Computed values

1. Ir2ZnAl (P4/mmm): hybrid DFT (HSE06) elastic constant C33 369.7 GPa, elastic constant C44 140.9 GPa, Poisson's ratio (Hill average) 0.273, longitudinal speed of sound in a polycrystal 5.282 km/s, transverse speed of sound in a polycrystal 2.951 km/s, elastic Debye temperature 411.7 K
2. tetragonal HfTaO4 (I41md), constrained to the HfVO4 lattice: DFT (PBEsol) (remark: without LO-TO splitting) highest zone-center phonon frequency 795 cm⁻¹